First-principles data

Q: What does DD-RSH-CAM give for N vacancy in Zn2TaN3 (Cmc21) (site 8b at 0.16 0.17 0.38)?
A: The acceptor level (0/-) above Ev is 3.39 eV, the acceptor level (0/-) below Ec is 0.66 eV, the double acceptor level (-/2-) above Ev is 3.73 eV and the double acceptor level (-/2-) below Ec is 0.32 eV.

Q: What does r2SCAN+rVV10 with HSE06 band edges give for the point defect Li_Mg in Mg₃HgSe₄ (Pmn2₁, no. 31) (site 4b at 0.25 0.33 0.5) (remark: further charges may be stable)?
A: The acceptor level (0/-) above Ev is 0.59 eV and the acceptor level (0/-) below Ec is 1.98 eV.

Q: What does HSE06 hybrid DFT give for F on O's site next to a vacancy of Ge in rutile GeO2 (P42/mnm) (remark: F_O–v_Ge can rearrange into a lower defect)?
A: The metastable double acceptor level (-/2-) above Ev is 1.33 eV and the metastable double acceptor level (-/2-) below Ec is 2.41 eV.

Task: estimate the r2SCAN meta-GGA result for the (Ga_Hf–Al_Hf) defect complex in HfZrO₄ (HZO) (Pc, no. 7) (an ordered alloy) (remark: the host may rearrange around Al_Hf–Ga_Hf(0)).
Answer: metastable acceptor level (0/-) above Ev 1.02 eV

Q: What does r2SCAN+rVV10 with HSE06 band edges give for the point defect Ni_Mg in MgCd₂ZnSe₄ (I4̄, no. 82)?
A: The no-phonon line energy for electron trapping by the defect in charge state +1 is 1.80 eV, the structural relaxation energy after a defect of charge +1 captures an electron is 0.25 eV, the average phonon energy for electron capture in charge state +1 is 21 meV, the lower limit of the Huang-Rhys parameter for electron capture at q = +1 is 12.2, the classical NMP barrier (e⁻ capture, initial charge state +1) is 2.36 eV and the peak emission energy Eem for electron capture at charge +1 (if radiative) is 1.55 eV.

Q: What does r2SCAN+rVV10 with HSE06 band edges give for the point defect Cd_Te in MgCd₃Te₄ (Amm2, no. 38) (site 4d at 0 0.25 0.88, in the growth that favours it most) (remark: further charges may be stable)?
A: The formation energy ΔEf with the Fermi level at the center of the bandgap is 2.35 eV.

Q: What does r2SCAN+rVV10 with HSE06 band edges give for the point defect Hᵢ in Cd₃BeTe₄ (P4̄3m, no. 215)?
A: The transition level (+/-) above Ev is 0.87 eV and the transition level (+/-) below Ec is 1.23 eV.

Task: estimate the r2SCAN with HSE06 band edges result for S on Ga's site in Ga2SiS (I-42d) (in the growth that favours it most) (remark: further charges may be stable).
Answer: formation energy ΔEf with the Fermi level at the center of the bandgap 1.99 eV

Q: What does r2SCAN+rVV10 give for the neutral point defect V_Te in HgZnTe₂ (I4̄2d, no. 122) (Te-rich) (remark: ends as Hg on Te's site beside a vacancy of Hg)?
A: The Δμ_tot is 0.0 Bohr magnetons.

Q: What does r2SCAN meta-GGA give for a (100)-oriented surface of lautite (CuAsS) (Pnma, no. 62) (CuS-terminated, with As beneath)?
A: The mean in-plane tensile surface stress is -0.5 N/m.

Q: What does r2SCAN meta-GGA give for the (001) surface of Zr5N2 (C2/c) (ending in Zr over Zr and N)?
A: The outward displacement of the outermost Zr atoms relative to the slab centre is -0.47 Å.

Q: What does r2SCAN meta-GGA give for the (0001) surface of BaZn(CO3)F2 (P63/m) (ending in F over Ba, from the bulk band edges)?
A: The ionization potential is 6.08 eV.

Task: estimate the HSE06 hybrid DFT result for a (010)-oriented surface of LuBiO₃ (Pnma, no. 62) (terminated by half a plane of BiO, with O beneath, from the bulk band edges).
Answer: ionization potential 5.32 eV

Task: estimate the r2SCAN with HSE06 band edges result for the point defect Sb_N in wurtzite-derived Mg₂SbN₃ (site 8b at 0.16 0.17 0.39, in equilibrium with the phases into which the crystal would decompose) (remark: further charges may be stable).
Answer: formation energy ΔEf with the Fermi level at the center of the bandgap 4.24 eV

Q: What does r2SCAN with HSE06 band edges give for the point defect Si_V in Ba₃(VO)₂(PO₄)₄ (P1̄, no. 2)?
A: The unpaired electron number in the q = +1 state is 0.00, the unpaired electron number in the q = 0 state is 1 and the unpaired electron number in the q = -1 state is 0.00.

Q: What does HSE06 hybrid DFT give for the (V_N–C_N) defect complex in Si₂N₂O (disilicon dinitride oxide) (Cmc2₁, no. 36) (remark: C_N–v_N can rearrange into a lower defect)?
A: The magnetic moment (q = +3) is 1 Bohr magnetons, the magnetic moment (q = +2) is 0 Bohr magnetons, the magnetic moment (q = -1) is 1 Bohr magnetons and the magnetic moment (q = -2) is 0 Bohr magnetons.

Q: What does r2SCAN meta-GGA give for a (110)-oriented surface of Y₂Rh₃Ge₅ (Ibam, no. 72) (terminated by half a plane of Rh, with Ge beneath)?
A: The mean in-plane tensile surface stress is 0.9 N/m.

Q: What does r2SCAN+U give for a (110)-oriented surface of Ca₆MoO₈ (I4/mmm, no. 139) (Ca₂MoO₄-terminated, with O beneath, from the bulk band edges)?
A: The ionization potential is 3.33 eV.

Q: What does r2SCAN meta-GGA give for a (011̄1)-oriented surface of Mg₃Nb₆O₁₁ (P3̄m1, no. 164) (terminated by half a plane of Mg, with Nb beneath)?
A: The work function φ is 2.34 eV.

Task: estimate the r2SCAN with HSE06 band edges result for the point defect N_O in CaH₂P₂O₇ (calcium acid pyrophosphate) (C2/c, no. 15) (site 4e at 0 0.53 0.25, in the growth that favours it most).
Answer: formation energy ΔEf with the Fermi level at the center of the bandgap 2.35 eV

Task: estimate the r2SCAN+rVV10 result for the (112) surface of AgTe2Se (I4mm) (ending in TeSe over AgTe and, on the other side, ending in AgTe over TeSe).
Answer: average surface energy 0.41 J/m² and mean tensile surface stress τ (in-plane average) 0.4 N/m

Task: estimate the r2SCAN meta-GGA result for the neutral point defect V_Ca in grossite (calcium dialuminate) (Ca-rich).
Answer: E_f 11.24 eV

Task: estimate the r2SCAN with HSE06 band edges result for the point defect N_O in NaPO₃NH₃ (monosodium phosphoramidate) (P6₃, no. 173).
Answer: unpaired electron number in the q = +1 state 2, unpaired electron number in the q = 0 state 1 and unpaired electron number in the q = -1 state 0.00

Q: What does r2SCAN with HSE06 band edges give for the point defect V_Ba in BaSm₂PtO₅ (P4/mbm, no. 127) (remark: further charges may be stable)?
A: The FWHM at 300 K of the luminescence from electron capture by a centre of charge -1 is 0.57 eV.